Compound	Symmetry	System	Functional	Density of states within about 0.2 eV of the Fermi level [states/eV per atom]
Hf2WSiC4	#156	-	r²SCAN	0.358
WTeSe6	#148	-	GGA-PBE	0.592
Ga2AlNAs2	#156	+1.5% biaxial strain in the (0001) plane	GGA-PBEsol	0.101
Si4GeCSn2	#8	-	r²SCAN	0.079